crystal, symmetry, system, theory, remark, result
"bilayer-stepped 4H-SiC(0001), otherwise H-saturated", -, "reaction CH3* → CH2* + H* (decomposition of an adsorbed fragment; the group's H moves to a surface C atom that is two bonds from its site) at two neighbouring atoms of a step's edge (C-CH3 and bare C), surface cell area 2.62 nm²", r²SCAN+rVV10, this method missed its lab check on barriers, barrier height 1.32 eV; reverse activation energy 1.60 eV
beta-Ga2O3, C2/m, "vacancy of O next to interstitial H, on the O site with 3 Ga neighbours at a mean 1.91 Å, net spin 0 μB at charge +3 and 1 μB at charge +2, in a metastable form at charge +3", HISS, it has rearranged away from the named sites; one charge is never the lowest (negative U); the pair isn't bound at some charges; the host also self-traps holes; such values missed their lab check, "E_em^vert (h⁺ capture, initial q = +2) 0.98 eV"
gaseous GaEt2Cl⁺, -, "doublet, cation of: chlorodiethylgallium", ωB97X-D3(BJ), -, Hirshfeld partial charge on gallium 0.63 e; least positive Hirshfeld charge on one ethyl ligand 0.12 e; most positive Hirshfeld charge on one ethyl ligand 0.34 e; Hirshfeld partial charge on chlorine -0.09 e; Hirshfeld N_α − N_β for the Ga atom 0.13; lowest Hirshfeld spin population on one ethyl ligand 0.14
the reaction HCO* → CO* + H* on Si-terminated Mo3Si(110), -, -, optB88-vdW//rev-vdW-DF2, the same calculation in rev-vdW-DF2 missed its lab check; the saddle is mainly another motion than the bond's breaking, transition-state energy relative to the adsorbed reactant 0.48 eV
β-phase ZrF₄(100) with a single added ZrF₄ unit, -, "reaction Zr(C2H5)* + F* + Zn(C2H5)2(g) → Zr(C2H5)2* + ZnF(C2H5)(g) at the added Zr atom (originally bonded to 6 F), surface unit cell of 1.54 nm²", r²SCAN+rVV10, not checked against measurements, energy of reaction for ligand uptake 0.99 eV
amorphous HfO2 with 6.7 OH per nm², -, "tetrakis(ethylmethylamido)hafnium adsorbed on a full inhibitor layer of butylphosphonic acid (bound by BuPO3H2 + OH* → PC4H10O3* + H2O; 3.3 per nm²), less one molecule per cell,, 1.19 nm² cell, gas at 10 Pa", transition-state theory on r²SCAN+rVV10, not checked against measurements; one patch of a glass that a learned potential made; with estimated vibrations, "log₁₀ of the equilibrium fractional surface coverage of the undissociated molecule at 250 °C, reactions excluded -3.6"
superlattice of alternating (111) layers of perovskite SrTiO₃ and CaTiO₃, -, "2/2 cation-layer sequence, zero stress, sp. gr. P1", PBEsol, not checked against measurements, "lowest non-acoustic phonon frequency at the gamma point (40-atom cell, LO-TO splitting omitted) 41 cm⁻¹; maximum optical phonon frequency at Γ (40-atom cell, LO–TO splitting neglected) 808 cm⁻¹"
Al(Me-amd)(CH₃)₂* dissociation into Al(Me-amd)(CH₃)* and CH₃* on Al/Rh-terminated RhAl(110), -, "Me-amd: N,N'-dimethylacetamidinate", RPBE//rev-vdW-DF2, this method puts whole depositions too far uphill, "surface reaction energy ΔE, each adsorbate in its own cell -0.50 eV"
hydroxylated (0001) surface of α-Al₂O₃ at a bridging OH coverage of 15.3 nm⁻², -, "band of the O-H stretch of OH bonded to two Al (the lower in wavenumber of 2 such; one mode per cell) at the reacting site before the step O-H* + SiH3(NSi2H6) → O-SiH3* + disilazane, 1.4 nm² supercell", rev-vdW-DF2, -, mean internuclear distance r of the bonds taking part in the stretch 0.972 Å
gaseous LuS, -, name: lutetium monosulfide, CCSD(T)//ωB97X-D3(BJ), not checked against measurements, first vertical ionization energy 6.79 eV; AIE 6.84 eV; vertical EA 1.87 eV; electron affinity (adiabatic) 1.98 eV; vertical electron detachment energy of the anion 1.97 eV
amorphous InGaZnO₄, -, "O atom (bonded to 3 Ga at 1.87 to 1.98 Å), sample 8, generated by quenching, no defect introduced", LAK on r²SCAN geometries, such values missed their lab check; a learned potential made the glass, C_Q (e²qQ/h) of ¹⁷O 3.03 MHz
isolated neutral Ar–Y diatomic system, -, "collision: head-on, energy: CM frame, electronic state: lowest found", scalar-relativistic r²SCAN, not checked against measurements, internuclear separation at closest approach for E = 1000 eV 0.546 Å; internuclear separation at closest approach for E = 3000 eV 0.3733 Å
amorphous In-Zn-O with In:Zn = 1:1, -, "O atom (bonded to 4 Zn; 3.12 Å from the defect) at an O vacancy (charge 0; the missing O was bonded to 3 In and 1 Zn; nearest metals Zn at 1.9 Å, In at 2.1 Å, In at 2.2 Å, In at 2.7 Å and Zn at 3.3 Å)", HSE06 on r²SCAN geometries, such values missed their lab check; a learned potential made the glass; the structure isn't a minimum in HSE06; it may ionize in a larger cell, C_Q (e²qQ/h) of ¹⁷O 2.84 MHz
gaseous Cu(SiCl3), -, -, ωB97X-D3(BJ), -, μ 5.52 D
"F-adsorbed AlN(10-10) (θ = 8.6 F/nm², initially adsorbate-free surface)", -, surface unit cell of 0.93 nm², r²SCAN+rVV10, "a rebuilt layer, which a real surface needn't reach", no. of broken back bonds (whole cell) 11
otherwise H-covered diamond(111), -, "reaction C2H2(g) → C2H2* (addition to dangling bonds; one C atom bonds to the bare site) at a bare C atom, a neighbouring C bears H, 0.88 nm² cell", ωB97M-V//r²SCAN+rVV10 with a CCSD(T) cluster correction, r2SCAN+rVV10 missed its lab check on barriers, "activation energy with respect to the adsorbed reactant 0.38 eV; energy of the transition state above the separated reactants 0.14 eV; reverse activation energy 1.14 eV; overall barrier height, largest energy difference between any state and a later, higher one 0.38 eV"
N2O adsorbed on Ru(0001) precovered with 1.3 hfac per nm², -, "1.59 nm² cell, hfac: hexafluoroacetylacetonate", RPBE//rev-vdW-DF2, the same calculation in rev-vdW-DF2 missed its lab check on clean surfaces, adsorption energy E_ads (negative = bound) -0.11 eV
β-Si₃N₄ (10-10) facet taken from the bare state to a loading of 0.8 adsorbed HF per nm², -, surface unit cell of 1.32 nm², r²SCAN+rVV10, "a rebuilt layer, which a real surface needn't reach; from a provisional projection", "ICOHP_avg,before of retained Si–N back bonds for surface Si that ends up bonded to 1 added F -9.75 eV; ⟨ICOHP⟩ of intact Si–N backbonds, after modification, surface Si with 1 added F -8.34 eV"
gaseous Se(vinyl)Cl, -, name: chloro(vinyl)selenium, ωB97M-V//ωB97X-D3(BJ), not checked against measurements; spin-contaminated, vertical electron detachment energy of the anion 3.12 eV
Hf-substituted perovskite SrTiO₃ (1 Hf on Ti sites per 4 formula units), -, "epitaxial (001) film, -1% in-plane biaxial strain, P1 symmetry, axes a_pc ≤ b_pc", LDA, not checked against measurements; functionals give different space groups; for one orientation of the dopants; omits the quantum motion that keeps real SrTiO3 non-polar; includes local shifts around the defects, average polar displacement of Ti along a 0.001 Å; site-averaged Ti polar displacement δ_b 0.001 Å; mean polar displacement Δ_Ti along c 0.074 Å
"N atom transfer from adsorbed CCN to the Si-terminated CoSi₂(111) surface, leaving C2*", -, -, harmonic transition-state theory on RPBE//rev-vdW-DF2, the surface itself rearranges, "decadic logarithm of the forward rate coefficient in s⁻¹ at 200 °C -2.8; decadic logarithm of the forward rate coefficient in s⁻¹ at 300 °C -0.1; decadic logarithm of the forward rate coefficient in s⁻¹ at 400 °C 1.8; log10(k_rev/s⁻¹) at 300 °C, per site at unit coverages 9.6"
dissociative attachment of a free electron to an isolated SeS molecule producing Se and S⁻, -, -, ωB97M-V//ωB97X-D3(BJ), not checked against measurements, thermodynamic threshold energy at 0 K 1.63 eV
Si(001)-(2×1) with no spectator adsorbates around the reaction site, -, "reaction SiCl2* → SiCl* + Cl* (decomposition of an adsorbed fragment; the group's Cl moves to a surface Si atom that is bonded to its site) bridging neighbouring atoms of two dimers in one row (Si and Si), surface cell area 2.36 nm²", r²SCAN+rVV10, "this method missed its lab check on barriers; a state with two lone dangling bonds may have a lower, spin-polarized form; the saddle covers only part of the step", barrier height 0.57 eV; reverse activation energy 0.83 eV
gaseous IrOI, -, name: iodooxoiridium, ωB97M-V//ωB97X-D3(BJ), not checked against measurements; a ground state's spin is unsure; spin-contaminated, first vertical ionization energy 9.46 eV; AIE 9.36 eV; electron affinity (adiabatic) 2.78 eV
atomic F adsorbed on α-cristobalite SiO2(101) with 4.9 single silanols per nm², -, adsorbate loading of 0.61 per nm², rev-vdW-DF2//r²SCAN+rVV10, "the same calculation in r2SCAN+rVV10 missed its lab check; at best metastable, as a reacted form is lower in r2SCAN+rVV10; a bond of the surface opens", adsorption energy (negative if bound) -1.28 eV; adsorption energy relative to ½ F₂ -0.11 eV
H₂S adsorbed on a bare TaC(100) slab, -, "adsorbed as the whole molecule, 0.78 per square nanometre", RPBE, -, "shortest interfacial S-Ta bond, adsorbate S to substrate Ta 2.80 Å"
H-atom loss on electron ionization of gaseous H₂CS (products: HCS⁺ + H + 2 e⁻), -, -, CCSD(T)//ωB97X-D3(BJ), not checked against measurements, thermodynamic threshold energy at 0 K 11.47 eV
"Zr-doped tetragonal HfO₂ (P42/nmc, 25% cation substitution) with dopants sequentially filling adjacent cation planes perpendicular to the a axis of the polar phase", -, "relaxed lattice, Hf₂₄Zr₈O₆₄ simulation cell", LDA, the same calculation in r2SCAN+rVV10 missed its lab check; functionals disagree widely, average low-frequency dielectric constant at constant strain 51.6; lowest principal static dielectric constant at constant strain 18.6; intermediate principal static dielectric constant (strain-clamped) 67.2; highest principal static relative permittivity at constant strain 69.0
gas-phase reaction Cd(NEt2)2 → Cd(NHEt)(NEt2) + C2H4, -, -, r²SCAN-D4//PBE0-D3(BJ), not checked against measurements; a lower saddle may have been missed, one-step activation enthalpy at 298 K 233.0 kJ/mol
SiH₃ on Si-terminated t-MoSi₂(112), -, 1.24 nm² surface supercell, r²SCAN+rVV10//rev-vdW-DF2, not checked against measurements, "ΔE_f per adsorbate at 0.8 nm^-2 vs. SiH₄(g) and H₂(g), mean -0.85 eV; ΔE_f per adsorbate at 2.4 nm^-2 vs. SiH₄(g) and H₂(g), mean -0.77 eV; ΔE_f per adsorbate at 3.2 nm^-2 vs. SiH₄(g) and H₂(g), mean -0.74 eV; ΔE_f per adsorbate at 4.8 nm^-2 vs. SiH₄(g) and H₂(g), mean -0.70 eV; ΔE_f per adsorbate at 5.6 nm^-2 vs. SiH₄(g) and H₂(g), mean -0.62 eV; ΔE_f per adsorbate at 6.5 nm^-2 vs. SiH₄(g) and H₂(g), mean -0.55 eV"
ethylenediamine-assisted hydrolysis of the Si–O bond in Si(OH)₂F-OSiH₃ (SiO₂ cluster model) in aqueous solution, -, "3 additional explicit water molecules, 1 M etchant, associative mechanism", r²SCAN-D4/SMD//B3LYP-D4, this method missed its lab check; the change with temperature is unreliable, log10 of the pseudo-first-order Eyring rate constant per bond in s⁻¹ at 80 °C and 1 mol/L etchant 6.6
gas-phase EI fragmentation pathway PF₄ + e⁻ → PF₃ + F⁺ + 2e⁻, -, -, CCSD(T)//ωB97X-D3(BJ), not checked against measurements, thermodynamic threshold energy at 0 K 19.65 eV